Calculations on the reaction Cu(hfac)(vtms)(g) + 5/2 H2(g) + 4 O2(g) → Cu(s) + vtms(g) + 5 CO2(g) + 6 HF(g) (hfac: hexafluoroacetylacetonate, vtms: vinyltrimethylsilane, SiC5H12) with r²SCAN+rVV10//rev-vdW-DF2 (remark: this method missed its lab check, putting depositions too far uphill) yield a reaction energy without zero-point or thermal corrections of -18.81 eV, a ΔG at 200 °C with each gas at 1 bar of -21.91 eV, a ΔG at 300 °C with each gas at 1 bar of -22.61 eV and a ΔG at 400 °C with each gas at 1 bar of -23.31 eV. With DFT-HSE06, we obtain for C on Al's site next to Cl on O's site in alpha-Al2O3 (space group R-3c) (in its lowest form at each charge) (remark: not checked against measurements) a change in defect formation energy at -1.5% volumetric strain under hydrostatic deformation, charge state 0 of 282 meV, a change in defect formation energy at +1.5% volumetric strain under hydrostatic deformation, charge state 0 of -293 meV, a formation energy at -2% (001) biaxial strain relative to the unstrained crystal, q = 0 of 578 meV, a formation energy at +2% (001) biaxial strain relative to the unstrained crystal, q = 0 of -696 meV, a strain-induced shift in formation energy for the lowest-energy defect orientation, uniaxial stress along [100], -1% strain, q = 0 of 64 meV and a strain-induced shift in formation energy for the lowest-energy defect orientation, uniaxial stress along [100], +1% strain, q = 0 of -163 meV. With rev-vdW-DF2, we obtain for the reaction chd* → cyclo[CH2CHCHCHCHCH]* + H* on Rh(111) precovered with 11.9 H per nm² (1.01 nm² cell, chd: 1,3-cyclohexadiene) (remark: this method missed its lab check on clean surfaces' barriers; the clean surface's value is doubtful) a ΔETS relative to the clean surface (gas-phase reference for both) of 0.66 eV. With PBEsol on HSE06 geometries, we obtain for the Se-Pt pair (Se_Si–Pt_Si) in diamond cubic Si (charge 0, spin 1, about C3v symmetry, nucleus: Si with 4 Si at 2.35 to 2.36 Å, 6.0 Å from the atom with the most spin, mean of 3 alike) (remark: the ground state is unsure; a mean over unlike nuclei or directions; not a gapped ground state in this method; sensitive to the k-mesh) a net unpaired spin inside the atomic Voronoi polyhedron of 0.008 electrons. With r²SCAN ΔSCF on r²SCAN+rVV10 geometries, we obtain for a C atom (bonded to 3 H and N; one of 10 alike) of intact adsorbed Ta(NMe2)5 on bare cubic TaN(100), distorted (coverage 0.65 per nm²) (remark: its lab check passed, but had no case like this; the thin slab distorts; the surface is metastable, as it has a lower form; partly dissociated, with a bond stretched by over 18%; the slab is probably too thin, so it may be 0.4 eV off) a C 1s binding energy (referenced to the Fermi level, calibrated to one measured line) of 286.12 eV. With DFT-r2SCAN, we obtain for O_i near the interfaces of Hf0.5Zr0.5O2 with a SiO2 interlayer on Si(001) (0.1 Å into the Si from interface 4, the lower (001) face of Si against SiO2, bonded to 2 Si at charge 0, bonded to 2 Si at charge -2, Fermi level at the VBM of Si, against O2 molecules) (remark: one site in one model; the defect moves or rebonds away from this site; not converged with the cell's size; not checked against measurements) an E^f (q = -1) of -2.57 eV. With DD-PBE0 on HSE06 geometries, we obtain for the vacancy-Zr pair (V_In–Zr_In) in bixbyite In2O3 (charge -1, spin 1/2, on the In site with 6 O at a mean 2.18 Å and the In site with 6 O at a mean 2.19 Å, about C1 symmetry, nucleus: In with 6 O at 2.10 to 2.27 Å, 2.22 Å from the atom with the most spin) (remark: this charge is never the stable one; the isotropic part lacks core polarization) an indium-115 isotropic HFC constant of -71.4 MHz and an axial component of the ¹¹⁵In hyperfine tensor, (A∥ − a_iso)/2 of -2.55 MHz. Calculations on a Ga atom (bonded to 4 O; 3.61 Å from the defect) at an O vacancy holding two H (charge 0; as two H on metals; the missing O was bonded to 1 In and 2 Ga; nearest metals In at 1.9 Å, Ga at 2.0 Å, Ga at 2.5 Å, Ga at 3.2 Å and Ga at 3.6 Å) in amorphous In-Ga-Zn oxide (In:Ga:Zn = 2:3:1) with LAK on r²SCAN geometries (remark: such values missed their lab check; a learned potential made the glass; includes a lasting rearrangement of the glass) yield a nuclear quadrupole coupling constant C_Q of ⁷¹Ga of -15.1 MHz. Calculations on an ordered monolayer of the silanetriol C11H26O4Si (O-H* + R-Si(OH)3 → O-Si(OH)2R* + H2O, R = 11-hydroxyundecyl) on 4H-SiC(0001), with one OH on each top Si atom (4.07 molecules per nm², 1 per cell) with rev-vdW-DF2 (remark: on the hexagonally stacked one of this polytype's two terraces; the silanes aren't cross-linked) yield a number of tail bonds in the gauche conformation of 0 per cell, a mean number of surface anchoring bonds of 1 per molecule and a molecule–substrate bond length d(Si–O) of 1.66 Å. With rev-vdW-DF2, we obtain for the bond-breaking step HCHO* → CH2* + oxygen adatom on ruthenium (0001) with a preadsorbed C2H5 density of 5.9 nm⁻² (periodic surface cell of 1.02 square nanometres) (remark: not checked against measurements; the layer rearranges into a higher form than its reference, and a lower one may exist) a ΔE_rxn (species adsorbed separately) of -1.08 eV. With r²SCAN+rVV10//rev-vdW-DF2, we obtain for *CHOH → *COH + *H over Ir(100) (remark: not checked against measurements) a ΔE_rxn (species adsorbed separately) of -0.71 eV. Calculations on an O atom (bonded to 3 In and 1 Ga; 3.98 Å from the defect) at an O vacancy with one H 6.8 Å away (charge +1; as H on metal; the missing O was bonded to 2 In, 1 Ga and 1 Zn; the metals nearest to the vacant site are Zn at 1.9 Å, In at 1.9 Å, Ga at 2.3 Å, In at 2.5 Å and In at 3.4 Å) in amorphous 3:2:1 indium-gallium-zinc oxide with LAK on r²SCAN geometries (remark: such values missed their lab check; a learned potential made the glass; includes a lasting rearrangement of the glass) yield a ¹⁷O quadrupolar coupling constant C_Q of 1.93 MHz.